Calculated properties

* Mn3NiSe6 (space group R-3): DFT-r2SCAN (remark: doubtful: it includes the strain energy of another functional's geometry) mixing enthalpy with respect to R3̄ Ni₂Se₃ and R3̄ Mn₂Se₃ -46.07 meV/atom